Calculated properties

When O vacancy near the amorphous ZrO<sub>2</sub>/amorphous SiO<sub>2</sub> interface (a-ZrO<sub>2</sub> side, 1.3 Å from interface 2, site with 3 Zr nearest neighbors) is calculated with DFT-HSE06 (remark: one site in one model; a metastable level; this method missed its lab check; includes rebonding), the vertical charge transition level above the VBM of amorphous ZrO<sub>2</sub> (charge +1 → 0) is 4.90 eV, the reorganisation energy released in charge state 0 after vertical charge transition from +1 is 1.10 eV, the vertical charge transition level above the VBM of amorphous ZrO<sub>2</sub> (charge 0 → +1) is 2.66 eV, the reorganisation energy released in charge state +1 after vertical charge transition from 0 is 1.14 eV and the configuration-coordinate difference ΔQ between the +1 and 0 charge states is 6.5 amu^½ Å.
We ran DFT-HSE06 on interstitial O near the interface of amorphous ZrO2 on amorphous Al2O3 (4.4 Å into the amorphous ZrO2 from interface 2, bonded to 2 O + 1 Zr at charge +2, bonded to 3 Zr at charge -2) (remark: one site in one model; a metastable level; includes a wider rearrangement of the stack; the defect moves or rebonds away from this site; its depth differs with its charge; this method missed its lab check; includes rebonding) and found that its vertical charge transition level above the VBM of amorphous ZrO<sub>2</sub> (charge -1 → -2) is 3.48 eV, its reorganisation energy released in charge state -2 after vertical charge transition from -1 is 1.89 eV, its vertical charge transition level above the VBM of amorphous ZrO<sub>2</sub> (charge -2 → -1) is 0.09 eV, its reorganisation energy released in charge state -1 after vertical charge transition from -2 is 1.50 eV and its configuration-coordinate difference ΔQ between the -1 and -2 charge states is 6.1 amu^½ Å.